Calculated properties

Task: estimate the DFT-PBE result for TaZr$_{2}$HfSe$_{8}$ (space group R3m, No. 160) (P = 4 GPa).
Answer: density of states within about 0.4 eV of the Fermi level 0.402 states/eV per atom

Q: What does DFT-PBEsol give for TaVCN (space group P31m) (-1.5% uniaxial strain along [11-20])?
A: The density of states within about 0.4 eV of the Fermi level is 0.599 states/eV per atom, the energy relative to the unstrained cell is 3.585 meV/atom and the uniaxial stress, positive in tension is -7.537 GPa.

Task: estimate the AM05 result for Nb$_{6}$TaP$_{7}$ (space group R$\bar{3}$m, No. 166).
Answer: density of states within about 0.4 eV of the Fermi level 0.706 states/eV per atom

Task: estimate the PBE+D3(BJ) result for NbMo$_{3}$S$_{8}$ (space group P$\bar{6}$m2, No. 187).
Answer: density of states within about 0.4 eV of the Fermi level 0.190 states/eV per atom